Mg2Cd3Se5 in R-3m was studied in DD-r2SCANH, where its calculated E$_{g}$ (direct) equals 1.871 eV. Within HSE, TlTeS in P1, no. 1 (ε$_{biax}$ = +1.5% in the (001) plane) is found to have a calculated E$_{g}$ (direct) of 1.673 eV. Within LAK, ScInN2 in Pmmm is found to have a calculated E$_{g}$ (direct) of 2.003 eV. Within GGA-PBEsol, YSc3O8 in Cm is found to have a calculated E$_{g}$ (direct) of 3.570 eV. NbMnFeSn in F$\bar{4}$3m, no. 216 was studied in HSE, where its calculated E$_{g}$ (direct) equals 1.735 eV, its hole effective mass m$_{h}$* harmonically averaged over directions equals 0.538 mₑ, its Hill-averaged shear modulus G$_{H}$ equals 141.7 GPa, its modulus of elasticity (Hill average) equals 351.4 GPa, its elastic constant C$_{11}$ equals 406.8 GPa and its elastic constant C$_{12}$ equals 134.2 GPa. MgHfIrAl in F$\bar{4}$3m, no. 216 was studied in SCAN, where its calculated E$_{g}$ (direct) equals 1.452 eV. InAl$_{2}$As$_{2}$Sb in Pm, no. 6 (with the lattice vectors of GaAl$_{2}$As$_{2}$Sb) was studied in B1WC, where its calculated E$_{g}$ (direct) equals 1.164 eV. Within r2SCAN+D3(BJ)-ATM, chalcopyrite CuAlSe2 in I-42d is found to have a calculated E$_{g}$ (direct) of 1.565 eV. Experiment gives CuAlSe2 (I-42d) a band gap of 2.6 eV. RbAlPH in P6$_{3}$mc, no. 186 was studied in GGA-PBEsol, where its calculated E$_{g}$ (direct) equals 2.533 eV. Ba3SrTa2Se9 in P-3m1 was studied in DD-r2SCANH, where its calculated E$_{g}$ (direct) equals 1.060 eV. Ag$_{2}$ZnGeTe$_{4}$ in I$\bar{4}$, no. 82 was studied in PBEsol+U (remark: doubtful: the gap is so narrow that the bands may be crossed or inverted), where its calculated E$_{g}$ (direct) equals 0.068 eV. Within r2SCAN+rVV10+SOC, K$_{2}$PbF$_{2}$Cl$_{2}$ in I4/mmm, no. 139 is found to have a calculated E$_{g}$ (direct) of 2.801 eV. GaAl$_{2}$BN$_{4}$ in I$\bar{4}$, no. 82 was studied in M05, where its calculated E$_{g}$ (direct) equals 5.180 eV. Within LDA, Hf$_{2}$TiS$_{3}$Se$_{3}$ in P3m1, no. 156 is found to have a calculated E$_{g}$ (direct) of 0.237 eV. Within TASK, Mg3ZnSi2O8 in Cm (+3% uniaxial strain along [001]) is found to have a calculated E$_{g}$ (direct) of 5.620 eV. AgAlO$_{2}$ in P6$_{3}$/mmc, no. 194 (+2% uniaxial strain parallel to [0001]) was studied in HISS, where its calculated E$_{g}$ (direct) equals 4.559 eV.